Task: estimate the PBE result for ordered Mg₀.₈Zn₀.₂O (I4/m).
Answer: calculated min. direct gap 3.895 eV

Task: estimate the LDA result for CdGeHf₂Cl₁₂ (R-3m) (remark: doubtful: it includes the strain energy of another functional's geometry).
Answer: E_f -1.60 eV per atom

Task: estimate the GFN1-xTB (tight binding) result for a W dopant on a Mo site (site 1 of 4) in ordered MoS₀.₇₅Se₁.₂₅ (P3m1) (1 in every 12 substituted) (remark: doubtful: it relaxed to a cell whose proportions differ from the given one's by over 8%).
Answer: calculated energy gap between occupied and unoccupied states 0.102 eV

Task: estimate the PBE result for RhCo₂ (P-3m1).
Answer: elastic modulus C12 144.0 GPa, elastic modulus C13 114.3 GPa, elastic modulus C33 400.1 GPa, elastic modulus C44 89.37 GPa, maximum atom-resolved spin moment 1.810 μB and Poisson's ratio from the Hill-averaged bulk and shear moduli 0.284